Calculated properties

Li2IrCl6 in R-3 by HSE (remark: doubtful: it includes the strain energy of another functional's geometry) -> E_form -1.17 eV atom⁻¹
Mg-Sc-Co compound Mg2Sc2Co in I4/mmm, #139 by PET-OMat-S (machine-learned potential) (remark: without LO-TO splitting) -> highest Γ-point phonon frequency 268 cm-1
V-Au-Ga compound V12AuGa3 in Pmmm, #47 by r2SCAN+SOC -> average DOS within approximately ±0.4 eV of the Fermi level 1.289 states/eV per atom
MoN (molybdenum mononitride) in P6_3/mmc, #194, Ge atom occupying a Mo lattice site (Ge_{Mo}) (site 1 of 2), 1 of 16 replaced by r²SCAN -> substitution energy E_sub 3.28 eV
ordered Mg0.125Cd0.875Te in R3m, #160 by DFT-LDA -> computed largest Eg near the Fermi energy 0.638 eV, computed energy gap between occupied and unoccupied states 0.638 eV
Nb-Pd-Zn compound NbPdZn2 in P4/mmm, #123, (110) surface plane, d_slab = 4.1 Å by rMS-RPBEl (remark: doubtful) -> average DOS within approximately ±0.2 eV of the Fermi level 0.686 states/eV per atom
Fe4Ga3Ge (iron gallium germanide) in P4/mmm, #123 by GGA-PBEsol -> magnetic moment 0.20 μB per atom
LaRh2ZnSi in P4/nmm, neutral H interstitial, 30-atom cell by r2SCAN-L -> average DOS within approximately ±0.4 eV of the Fermi level 0.440 states/eV per atom
Sc4Rh2Ga in R-3m by PET-MAD-S 1.6 (machine-learned potential) -> E_form -0.79 eV atom⁻¹
CdHg2S2Se in Cmc21 by r2SCAN+SOC (remark: doubtful: the gap is so narrow that the bands may be inverted) -> conduction-band effective mass 0.03 mₑ
Na2Li2PbSb2 (sodium lithium lead antimonide), (10-11) slab, film thickness ~8 Å, plane indexed on the ordered lattice, Ag replacing the outermost Li atoms by HSE -> EA 3.43 eV
Al6P5Sb(100) slab in C2, #5, d_slab = 5.9 Å by HISS -> IP 5.89 eV